First-principles data

ωB97M-V//ωB97X-D3(BJ) predicts that the gas-phase dissociative electron attachment e⁻ + SnMe(NMe2)2 → Sn(NMe2)2 + CH3⁻ (remark: not checked against measurements) has a thermochemical threshold at 0 K of 0.90 eV.
r2SCAN+rVV10 predicts that Hf(NMe2)4* on bare Pd(111) (adsorbed without dissociation, 0.95/nm²) has a shortest bond length between an Hf atom of the adsorbate and an Pd atom of the surface of 2.74 Å, a shortest bond length between an N atom of the adsorbate and an Pd atom of the surface of 2.09 Å, a maximum change in Hf–N bond length upon adsorption of 0.289 Å and a maximum change in C–N bond length upon adsorption of 0.020 Å.